Computed values

Within BEEF-vdW, a two-dimensional structure of VSn₂S₆ (R3̄, rhombohedral) (2 layers) is found to have a work function φ of 6.36 eV.

Within DFT (r2SCAN), a (101̄0)-oriented surface of CoPt₂Ni₃ (P3̄m1, trigonal) (6.8 Å film) is found to have a work function φ of 4.91 eV.

A (112̄0)-oriented surface of PdAg₅Sn₂ (P3m1, trigonal) (4.6 Å film) was studied in hybrid DFT (HSE06), where its work function φ equals 4.34 eV.

The (10-10) surface of TaRuCo (P63/mmc) (7.3 Å film) was studied in DFT (r2SCAN), where its work function φ equals 3.99 eV.

Within r²SCAN+SOC, a (110)-oriented surface of RhBi₄ (P4/nbm, tetragonal) (19.9 Å film) is found to have a work function φ of 3.94 eV.

Within hybrid DFT (HSE06), a (0001)-oriented surface of Cu₂Sn₃ (P6₃/mmc, hexagonal) (18.8 Å film) is found to have a work function φ of 4.33 eV.

The (001) surface of MnAu2Sn6 (Immm) (7.1 Å film) was studied in DFT-PBEsol, where its work function φ equals 4.59 eV.

Within HISS+SOC, a (110) film of YSi2 (about 8 Å thick, with Sc for the outermost Y) is found to have a work function φ of 4.02 eV.

Within hybrid DFT (HSE06), a (110)-oriented surface of Pd₃Te₂ (Cmcm, orthorhombic) (14.8 Å film) is found to have a work function φ of 4.83 eV.

A slab cut parallel to the (001) plane of Sr₂TcO₄ (about 13 Å thick, with Ba for the outermost Sr) was studied in DFT (r2SCAN), where its work function φ equals 1.16 eV.

Within DFT (r2SCAN), a (112̄0)-oriented surface of Pt₂Zn₄AlSi (P6̄m2, hexagonal) (4.2 Å film) is found to have a work function φ of 4.57 eV.

A (100)-oriented surface of Co₂Pt₃Ni₄ (C2/m, monoclinic) (10.4 Å film) was studied in HISS, where its work function φ equals 4.29 eV.

Within hybrid DFT (HSE06), a (110)-oriented surface of ZnInSn (F4̄3m, cubic) (18.6 Å film) is found to have a work function φ of 4.10 eV.

A (010)-oriented surface of VCr (Cmmm, orthorhombic) (6.2 Å film) was studied in DFT-PBEsol, where its work function φ equals 4.96 eV.

Within DFT-PBEsol, a (110)-oriented surface of Ti₃Mo (Imma, orthorhombic) (4.5 Å film) is found to have a work function φ of 4.39 eV.

A (100)-oriented surface of LaZnAs₂ (P4/nmm, tetragonal) (4.1 Å film) was studied in DFT-PBEsol, where its work function φ equals 4.40 eV.

A (001)-oriented surface of dibismuth tetroxide (BiO₂) (C2/c, monoclinic) (11.9 Å film) was studied in r²SCAN+D3(BJ), where its work function φ equals 6.62 eV.

A (112̄0)-oriented surface of HfInSe₂ (R3m, rhombohedral) (7.2 Å film) was studied in MS0, where its work function φ equals 4.14 eV.

A (010)-oriented surface of SbAs₂Se₆ (C2/c, monoclinic) (10.4 Å film) was studied in DFT (r2SCAN), where its work function φ equals 5.48 eV.

A (001)-oriented surface of LaSc₂Ga₄ (Immm, orthorhombic) (8.8 Å film) was studied in DFT (r2SCAN), where its work function φ equals 3.27 eV.

Within hybrid DFT (HSE06), the (110) surface of Ag2Cu (Fmmm) (7.6 Å film) is found to have a work function φ of 4.03 eV.

Within DFT (LDA), a slab cut parallel to the (100) plane of Zr₃Ta₂C₅ (about 14 Å thick ({211} on the underlying cubic axes)) is found to have a work function φ of 4.80 eV.

The (101) surface of Ta5WRu4 (P4/mmm) (9.4 Å film) was studied in mBEEF, where its work function φ equals 4.33 eV.

Within hybrid DFT (HSE06), a (101̄0)-oriented surface of Ca₄Zn₃Sn (R3̄m, rhombohedral) (6.0 Å film) is found to have a work function φ of 2.93 eV.

A (100)-oriented surface of LaIrPdGa₂ (P4/nmm, tetragonal) (4.3 Å film) was studied in r²SCAN+SOC, where its work function φ equals 3.47 eV.

Within DFT-PBEsol, a (001)-oriented surface of Ni₃Si₄ (C2/m, monoclinic) (9.0 Å film) is found to have a work function φ of 4.45 eV.

Within hybrid DFT (HSE06), a (110) film of NbRh2Al (about 8 Å thick, with Ga for the outermost Al) is found to have a work function φ of 4.47 eV.

The (100) surface of BaMg2AuSi (I4mm) (4.5 Å film) was studied in optB88-vdW, where its work function φ equals 2.82 eV.

The (110) surface of TaNb2Al (P4/mmm) (9.5 Å film) was studied in DFT (r2SCAN), where its work function φ equals 4.80 eV.

A (001)-oriented surface of ZrAuAl₂ (Cmcm, orthorhombic) (13.4 Å film) was studied in hybrid DFT (HSE06), where its work function φ equals 4.28 eV.

A (112̄0)-oriented surface of FeCo₃ (R3̄m, rhombohedral) (6.2 Å film) was studied in hybrid DFT (HSE06), where its work function φ equals 3.96 eV.

A (112̄0)-oriented surface of La₂Pt₃PdSn₂ (P3m1, trigonal) (6.9 Å film) was studied in DFT-PBEsol, where its work function φ equals 3.67 eV.